Within PBEsol, Cd3Mg2SSe4 (space group R3m) is found to have a m<sub>e</sub>* of 0.12 m₀.